Calculated properties

At the DFT-r2SCAN level, Sc3Bi2Se (P-3m1) shows a bulk modulus of 70 GPa.
At the DFT-r2SCAN level, TiVGaN (P6_3mc, hexagonal) shows a bulk modulus of 167 GPa.